Simulation summary

Rb3Cu3As2 (space group R-3m, #166) / r²SCAN+rVV10 / enthalpy of formation: -0.35 eV/atom
K2VO2(PO4) (space group P2_1/c, #14) / DFT-r2SCAN / enthalpy of formation: -2.51 eV/atom
PdPtCu (space group I4mm, #107) / DFT-r2SCAN / enthalpy of formation: -0.11 eV/atom
CsGdO2 (space group R-3m, #166) / DFT-r2SCAN / enthalpy of formation: -2.81 eV/atom
Ac2PtGe (space group Amm2, #38) / DFT-r2SCAN / enthalpy of formation: -1.03 eV/atom
CaRuSi (space group Pnma, #62) / DFT-r2SCAN / enthalpy of formation: -0.57 eV/atom
YNpO4 (space group R-3m, #166) / DFT-r2SCAN / enthalpy of formation: -3.64 eV/atom
Ni4Ga5Sn (space group P3m1, #156) / DFT-r2SCAN / enthalpy of formation: -0.36 eV/atom